Task: estimate the r²SCAN result for BaPd$_{3}$Zn$_{2}$ (P6/mmm).
Answer: plasma frequency 4.85 eV, rms Fermi velocity 7.82 ×10⁵ m/s, resistivity times mean free path 17.1 ×10⁻¹⁶ Ω m², lowest plasma frequency 3.46 eV, highest plasma frequency 6.83 eV and resistivity times mean free path along best axis 9.54 ×10⁻¹⁶ Ω m²

Q: What does r²SCAN give for NiRhPdSn (I-4m2)?
A: The plasma frequency is 3.28 eV, the rms Fermi velocity is 3.13 ×10⁵ m/s, the resistivity times mean free path is 18.1 ×10⁻¹⁶ Ω m², the lowest plasma frequency is 3.04 eV, the highest plasma frequency is 3.73 eV and the resistivity times mean free path along best axis is 15.1 ×10⁻¹⁶ Ω m².

Task: estimate the r²SCAN result for Cr$_{2}$Rh$_{3}$ (I4/mmm).
Answer: plasma frequency 4.15 eV, rms Fermi velocity 3.00 ×10⁵ m/s, resistivity times mean free path 9.49 ×10⁻¹⁶ Ω m², lowest plasma frequency 3.05 eV, highest plasma frequency 4.60 eV and resistivity times mean free path along best axis 7.96 ×10⁻¹⁶ Ω m²

Task: estimate the r2SCAN+rVV10 result for Na$_{2}$CaUTe$_{4}$ (P2/m).
Answer: plasma frequency 1.21 eV, rms Fermi velocity 2.63 ×10⁵ m/s, resistivity times mean free path 108 ×10⁻¹⁶ Ω m², lowest plasma frequency 0.18 eV, highest plasma frequency 1.95 eV and resistivity times mean free path along best axis 48.9 ×10⁻¹⁶ Ω m²